DFT results

* H interstitial in 4:1:1 (In:Ga:Sn) amorphous In-Ga-Sn oxide, Fermi level at the conduction band minimum, against ½H2: r²SCAN (remark: a learned potential made the glass; the activation energy is too high, to judge by measurements on In-Ga-Zn oxides) standard deviation over samples of the lowest formation energy plus long-range migration barrier, charge +1 0.05 eV
* oxygen vacancy in amorphous In–Ga–Zn–O (In:Ga:Zn = 4:1:1), Fermi level at the conduction band minimum, against ½O2: HISS (remark: a learned potential made the glass; not checked against measurements) standard deviation over samples of the lowest formation energy plus long-range migration barrier, charge +2 0.25 eV